## NiGaGe [P4/nmm, #129]
PBEsol results
bulk modulus B: 115 GPa